compound & space group & theory & result \\
\hline
rhodium copper antimonide Rh3Cu2Sb & P-3m1 & DFT-r2SCAN & plasma frequency 4.36 eV; root-mean-square Fermi velocity 4.01 ×10⁵ m/s; ρ_0λ product 11.5 ×10⁻¹⁶ Ω m²; lowest Drude plasma frequency 3.67 eV; largest principal value of ω_p 4.67 eV; product of resistivity and electron mean free path along the most favourable axis 10.4 ×10⁻¹⁶ Ω m² \\
C10H13BrN2O4 & P2_1 & r2SCAN+rVV10 & average electron effective mass 11.00 m_e \\
C12H18O2 & P-1 & r2SCAN+rVV10 & valence-band separation E_v1 − E_v2 0.00 eV \\
C12H8CuN10 & P21/c & r2SCAN+rVV10 & shortest C–H distance 1.08 Å; shortest C–N distance 1.17 Å; shortest Cu–N distance 1.96 Å \\